Calculations on Sc4Ni5Zn in P4/mmm, No. 123 with r2SCAN yield a bare conduction-electron plasma energy E_p of 5.23 eV, a lowest principal unscreened plasma frequency of 4.37 eV, a lowest-energy plasmon of 13.12 eV, a −ε_1/ε_2 at 633 nm of 0.14, an α_s (opaque sample) of 41 % and a visible light transmission (VLT) through a 10 nm film of 41 %.